| Compound | Symmetry | Case | Theory | Result |
|---|---|---|---|---|
| α-NaH2N | Fddd | neutral Na interstitial, 32-atom cell, from the pure elements | DFT-PBEsol | formation energy E_f 0.78 eV |
| triclinic CdBaAs2O7 | P-1 | - | MACE-MPA-0 (machine-learned potential) | volume 15.5 A^3/atom |